Calculations on S<sub>5</sub>Se<sub>3</sub>Sn<sub>3</sub>Zr [P1] with r2SCAN+D3(BJ) yield an energy of mixing from ZrSn3Se8 and ZrSn3S8 in the P-3m1 structure of 9.361 meV/atom.
Calculations on S<sub>6</sub>Se<sub>2</sub>Sn<sub>3</sub>Zr [C2/m] with HSE (remark: doubtful: it includes the strain energy of another functional's geometry) yield an energy of mixing from ZrSn3Se8 and ZrSn3S8 in the P-3m1 structure of 7.936 meV/atom.